Compound, Method, Nearest-neighbor distance from adsorbate Si to surface Si [Å], Shortest adsorbate-to-substrate Si–Ni bond distance [Å], Length of the Si–I bond in the adsorbed state [Å]
SiI on Ni/Si-terminated NiSi(111), rev-vdW-DF2, 2.38, 2.52, 2.51